Simulation summary

With rev-vdW-DF2, we obtain for the reaction Ru(Me-amd)2(CO)2* + H* → Ru(Me-amd)(CO)2* + HMe-amd* on Ru(0001) (HMe-amd: N,N'-dimethylacetamidine, Me-amd: N,N'-dimethylacetamidinate) (remark: the saddle is only one stage's, and another may be higher; the barrier may be far too high, as the path may not begin at the reactant's lowest pose; DFT didn't follow the whole path) a ΔE_ZPE‡ for the forward reaction of -0.15 eV.
Calculations on aqueous [Ru(C2H4NO2)3] (octahedral, doublet, ligand bound by 3 amine N and 3 carboxyl O; ligand, in any protonation state: glycinate) with ωB97M-V/SMD//B3LYP-D4 with no outer waters yield an E_HOMO of -8.928 eV, a LUMO energy (may be a diffuse state) of -0.671 eV, a ΔE_solv (continuum model) of -229.9 kJ/mol and an electric dipole moment (μ) of 13.33 D.
With r²SCAN-D4//ωB97X-D3(BJ), we obtain for the abstraction reaction WOCl4 + GeH3 → WOCl3 + GeH3Cl in the gas phase (remark: the same calculation in ωB97M-V missed its lab check on transition metals' reaction enthalpies; strong spin-orbit coupling is left out) a 298 K reaction enthalpy of -94.6 kJ/mol.
Calculations on an O atom (bonded to 2 In and 1 Ga; 3.97 Å from the defect) at an O vacancy (charge 0; the missing O was bonded to 1 In, 1 Ga and 1 Zn; nearest metals In at 1.8 Å, Ga at 2.5 Å, Zn at 2.6 Å, Zn at 2.7 Å and In at 3.3 Å) in amorphous 3:2:1 indium-gallium-zinc oxide with LAK on r²SCAN geometries (remark: such values missed their lab check; a learned potential made the glass; it may ionize in a larger cell) yield an electric quadrupole coupling constant C_Q of the O-17 nucleus of 3.41 MHz.
With RPBE ΔSCF on r²SCAN+rVV10 geometries, we obtain for a surface Al atom (bonded to 8 Al, and to O of the adsorbate; level with the adsorbate-free surface's top heavy atom; one of 2 alike) beside the adsorbed product of the step OMe* → O* + CH3* (earlier: OMe is adsorbed alone) on clean (111) surface of aluminum (coverage 0.91 per nm²) (remark: its lab check passed, but had no case like this; the product may have lower forms) an Al 2p3/2 binding energy (referenced to the Fermi level, calibrated to one measured line) of 73.10 eV and an Al 2p3/2 core-level shift with respect to the substrate line of 0.46 eV.
Calculations on SiIN(C(CH3)(NCH(CH3)2))(CH(CH3)2) adsorbed on Co/Si-terminated CoSi2(110) with rev-vdW-DF2 (remark: this method missed its lab check) yield a ΔE_form against gas-phase CH4, NH3, SiH4, HI and H2 of 3.97 eV.
Calculations on Br adatom on H-terminated Si(111) (one H per top-layer Si atom) (coverage 0.87 per nm²) with ωB97M-V//r²SCAN+rVV10 (remark: not checked against measurements) yield an E_ads (negative for stable adsorption) of -0.74 eV and an E_ads (vs. ½ Br2) of 0.28 eV.
Calculations on the reaction Co(Me-amd)2* → Co(CH3NC(CH3)NCH2)(Me-amd)* + H* on Co/Si-terminated CoSi(100) precovered with 20.5 Co per nm² (1.56 nm² cell, Me-amd: N,N'-dimethylacetamidinate) with optB88-vdW//rev-vdW-DF2 (remark: the same calculation in rev-vdW-DF2 missed its lab check on clean surfaces' barriers; the clean surface was searched harder than the layer; it binds differently on the clean surface) yield a change in apparent activation energy relative to the clean surface, both measured from the gas phase of -0.55 eV.
Calculations on the gas-phase oxidative addition Pt(acac)2 + CH3OH → PtH(CH3O)(acac)2 (acac: acetylacetonate) with transition-state theory with Eckart tunneling on PW6B95-D3(BJ)//ωB97X-D3(BJ) (remark: the same calculation in ωB97M-V missed its lab check on rates; may be far slower at low pressure) yield a log10 of the high-pressure-limit rate constant (cm³ molecule⁻¹ s⁻¹) at 100 °C of -41.6, a log10 of the high-pressure-limit rate constant (cm³ molecule⁻¹ s⁻¹) at 200 °C of -35.8, a log10 of the high-pressure-limit rate constant (cm³ molecule⁻¹ s⁻¹) at 300 °C of -32.0 and a log10 of the high-pressure-limit rate constant (cm³ molecule⁻¹ s⁻¹) at 400 °C of -29.2.
Calculations on the reaction Co(CH2CHCH2)(CO)3* + O* → Co(CH2CHCH)(CO)3* + OH* on Co(0001) with harmonic transition-state theory on r²SCAN+rVV10//rev-vdW-DF2 (remark: the same calculation in rev-vdW-DF2 missed its lab check on barriers; a ligand is bound by another atom than usual; its magnetic state may differ from rev-vdW-DF2's) yield a log10 of the forward rate constant in s⁻¹ at 200 °C, per site at unit coverages of 4.8, a log10 of the forward rate constant in s⁻¹ at 300 °C, per site at unit coverages of 6.3 and a log10 of the forward rate constant in s⁻¹ at 400 °C, per site at unit coverages of 7.3.
Calculations on gaseous Ir(MeCp) (name: (methylcyclopentadienyl)iridium) with G0W0@ωB97X-D3(BJ)//ωB97X-D3(BJ) (remark: not checked against measurements) yield an electron binding energy of occupied level 1, numbered downward from the highest with degenerate levels taken together of 6.4 eV, an electron binding energy of occupied level 2, numbered downward from the highest with degenerate levels taken together of 6.4 eV, an electron binding energy of occupied level 3, numbered downward from the highest with degenerate levels taken together of 7.2 eV, an electron binding energy of occupied level 4, numbered downward from the highest with degenerate levels taken together of 7.5 eV, an electron binding energy of occupied level 5, numbered downward from the highest with degenerate levels taken together of 7.9 eV and an electron binding energy of occupied level 6, numbered downward from the highest with degenerate levels taken together of 8.3 eV.
With r²SCAN+rVV10, we obtain for a surface Cu atom (bonded to 8 Cu, and to C of the adsorbate; 0.1 Å above the adsorbate-free surface's top heavy atom; one of 2 alike) beside the adsorbed product of the step ZnEt2 → ZnEt* + Et* on clean (100) surface of copper (coverage 0.99 per nm²) (remark: the product may have lower forms) a shortest Cu–Cu bond of 2.44 Å, a longest Cu–Cu bond of 2.56 Å and a length of the Cu-C bond to the adsorbed species of 2.14 Å.